Computed values

DFT-HSE06 run on zinc-blende GaP [F-43m], interstitial H finished: highest thermodynamically stable charge state = 1 e, q_min (lowest stable charge state) = -1 e
RPBE//r²SCAN+rVV10 run on fluorine-terminated silicon (111) with one Si-F bond per top-layer atom, etch step (*Si)3SiF + MeOH(g) → (*Si)3Si(OCH3) + HF(g) (MeOH replacing F), 1.15 nm² supercell (remark: r2SCAN+rVV10 missed its lab check on barriers) finished: reaction barrier measured from the adsorbed initial state = 0.91 eV, ΔE‡ measured from the separated reactants = 1.27 eV, reverse barrier from the adsorbed products = 0.64 eV, overall barrier height (greatest energy of any state above any preceding one, desorption steps included) = 1.27 eV
optB88-vdW//rev-vdW-DF2 run on conversion of adsorbed CHC and adsorbed oxygen into adsorbed C2 and adsorbed OH on Rh(211) (remark: not checked against measurements) finished: reaction energy at infinite separation of the adsorbed species = 0.31 eV
LDA on r²SCAN+rVV10 geometries run on isolated slab with 12 metal-atom layers built from bulk ferroelectric Pca21 Hf0.5Zr0.5O2 in the (101) orientation, polar axis along c, alternating Hf and Zr planes, 3 H2O adsorbed on each surface and 1 H⁺ transferred from the positive to the negative surface per 37 Å² cell (remark: not checked against measurements; some molecules are loosely bound and turn easily; sensitive to the arrangement of H) finished: E_vac at the face with positive polarisation charge referenced to E_vac at the face with negative polarisation charge = -0.26 eV
r²SCAN-D4/SMD//B3LYP-D4 run on aqueous H2O2 oxidation of the Si–H bond in the SiGe model cluster Si(GeH3)2(SiH3)–H, stepwise oxidation mechanism, 3 additional explicit waters, etchant concentration 1 mol/L (remark: this method missed its lab check) finished: Gibbs free energy of the reactant complex relative to the separated reactants at 25 °C = 30.8 kJ/mol, ΔG(separated reactants → intermediate adduct) at 25 °C = 88.9 kJ/mol, G_rel of TS2 (H–O formation, Si–H and O–O scission, 25 °C, zero at isolated reactants) = 99.8 kJ/mol, ΔG of the product complex vs. separated reactants (25 °C) = -383.6 kJ/mol
HSE06 on r²SCAN geometries run on amorphous InGaZnO4 generated with a cooling rate of 3 K/ps, Zn atom (neighbours O at 1.93, 1.93, 2.04 and 2.05 Å; H at 1.74 Å; nearest metal In at 2.90 Å; 1.74 Å from the defect) at interstitial H (charge 0; as H on metal; nearest metals Zn at 1.7 Å, In at 2.4 Å, Ga at 2.5 Å, Ga at 2.6 Å and In at 3.0 Å) (remark: a learned potential made the glass; the isotropic part lacks core polarization; this form is never the stable one in HSE06) finished: contact hyperfine coupling to the Zn-67 nucleus = -60.0 MHz, zinc-67 principal hyperfine parameter A of smallest magnitude = -41.5 MHz, intermediate-magnitude ⁶⁷Zn A-tensor principal component = -64.4 MHz, ⁶⁷Zn hyperfine tensor eigenvalue of greatest magnitude = -74.2 MHz
DFT-PBEsol run on t-phase ZrO2 (P42/nmc) with 12.5% Y (cation-site basis) and 3.12% compensating O vacancies (O-site basis), coherent with the (111) plane of the polar phase at 0% biaxial strain, in its own most stable orientation, one SQS supercell (Zr28Y4O62) (remark: not checked against measurements; the tetragonal cell is distorted, and is tetragonal only on average) finished: smallest pseudocubic lattice constant = 5.133 Å, second-longest pseudocubic lattice parameter = 5.138 Å, pseudocubic long-axis length = 5.139 Å
scalar-relativistic ωB97M-V run on an isolated pair of neutral N and Sb atoms, lowest electronic state found, relative to the separate atoms (remark: not checked against measurements) finished: interaction energy at a separation of 1 Å = 63.36 eV, interaction energy at a separation of 1.1 Å = 38.26 eV, interaction energy at a separation of 1.2 Å = 21.54 eV, interaction energy at a separation of 1.3 Å = 10.75 eV, interaction energy at a separation of 1.4 Å = 4.066 eV, interaction energy at a separation of 1.5 Å = 0.124 eV
DFT-PBEsol run on hydroxylated (-111) surface of monoclinic HfO2 with 2.3 terminal OH/nm² and 2.3 bridging OH/nm², band of the bend of OH bonded to two Hf (the 2nd highest in wavenumber of 5 such; one mode per cell) at the reacting site after the step O-HfCl3* + H2O → O-HfCl2(OH)* + HCl (earlier: HfCl4 binds at O-H and loses Cl as HCl), 1.3 nm² supercell (remark: not checked against measurements; the product may have lower forms; rough, from few k-points) finished: infrared band strength per cell, summed over the two in-plane axes = 270 km/mol
DD-RSH-CAM run on orthorhombic Si2ON2 [Cmc21, orthorhombic], Er at the Si position (Er_Si) (remark: this method missed its lab check) finished: q_min (lowest stable charge state) = -1 e
transition-state theory on r²SCAN+rVV10 run on Mo(110) (clean surface), reaction Mo(PhEt)2 → Mo(PhEt)* + PhEt* (Mo(PhEt)2 = bis(ethylbenzene)molybdenum) at a full inhibitor layer of butanethiol (bound by BuSH → C4H9S* + ½ H2; 5.9 per nm²), less one molecule per cell,, supercell area 1.54 nm², p_gas = 10 Pa (remark: not checked against measurements; a structure isn't fully relaxed; from a constrained structure, not a true saddle; the final products' energy is unknown; the inhibitors move aside, over an unknown barrier; with estimated vibrations) finished: log10 of the net rate per site in s⁻¹ at 150 °C, ignoring competing reactions = -96.0, log10 of the net rate per site in s⁻¹ at 250 °C, ignoring competing reactions = -77.9, log10 of the net rate per site in s⁻¹ at 350 °C, ignoring competing reactions = -65.5
r²SCAN+rVV10 run on C2H6 on fluorinated r-TiO2(110) with terminal and bridging F densities of 5.2 and 5.2 nm⁻², molecularly adsorbed at 0.87 per nm² (remark: the surface is metastable, as it has a lower form) finished: distortion energy of the surface on adsorption = 0.00 eV, deformation energy of the adsorbate = 0.00 eV, interaction energy between the distorted adsorbate and distorted surface = -0.21 eV, dispersion component of the adsorption energy from the nonlocal correlation functional = -0.16 eV